Computed values

## zinc(II) oxide (ZnO) (P63mc, No. 186), (10-10) surface plane, top layer half a plane of ZnO, then ZnO, from the bulk band edges
hybrid DFT (HSE06) results
ionization energy: 6.7 eV
lab value: ZnO (zincite, P63mc): ionisation energy = 7.8 eV (film, nanostructure, nanocrystalline coating, surface not cleaned in vacuum, XPS valence band edge)

## (0001) MgIn2Se2S2 surface (R-3m, No. 166), top layer Se, then In, from the bulk band edges
hybrid DFT (HSE06) results
ionization energy: 6.3 eV

## La11Y5O24 (C2), (011) surface, ending in 3 O over 3 O and 6 O, from the bulk band edges
DFT (r2SCAN) results
ionization energy: 5.3 eV

## (021) CsDyCdTe3 surface (Cmcm, No. 63), top layer half a plane of Dy, then Te, from the bulk band edges
hybrid DFT (HSE06) results
remark: 4f levels left out
ionization energy: 4.2 eV

## (011) Li2CoGeS4 surface (Pc, No. 7), top layer half a plane of Li, then LiS, from the bulk band edges
hybrid DFT (HSE06) results
ionization energy: 6.5 eV

## (10-1) Ca2Mg2As3 surface (C2/m, No. 12), top layer Mg, then CaAs2, from the bulk band edges
hybrid DFT (HSE06) results
ionization energy: 3.8 eV

## Sr2Ti6O13 (C2/m), (001) surface, ending in O over Ti (out of SrTi) and O, from the bulk band edges
r²SCAN+U results
ionization energy: 3.2 eV

## NbCl4 (C2/m), (100) surface, ending in Cl over Cl and 2 Cl, from the bulk band edges
hybrid DFT (HSE06) results
ionization energy: 7.1 eV

## Tl2PbGeS4 (P21/c), (30-2) surface, ending in S (out of TlPbGeS3) over half a plane of TlS, Tl0.5Pb0.5Ge0.5S0.5 (out of TlPbGeS3), Tl0.5Pb0.5Ge0.5S2.5 (out of TlPbGeS3), half a plane of TlS, TlS, TlPbGeS2 (out of TlPbGeS3) and TlPbGeS3, from the bulk band edges
r²SCAN+rVV10 results
ionization energy: 5.6 eV

## (100) Y3Al5O12 garnet surface, top layer half a plane of YAl, then 2 O, from the bulk band edges
hybrid DFT (HSE06) results
ionization energy: 7.6 eV

## LiAlCl4 (P21/c), (010) surface, ending in Li over Cl, from the bulk band edges
hybrid DFT (HSE06) results
ionization energy: 8.9 eV

## Cs3U2O6(PO4) (C2/c), (111) surface, ending in Cs0.5O (out of CsO) over Cs, from the bulk band edges
DFT (r2SCAN) results
ionization energy: 5.2 eV